Simulation summary

Crystal; Space group; System; Theory; Near-Fermi-level density of states (DOS, window half-width ≈ 0.2 eV) [states/eV per atom]
HfZrNb2Se8; -; sheet; GFN1-xTB (tight binding); 1.151
hexagonal PNbC2; #186; -; vdW-DF-cx; 0.722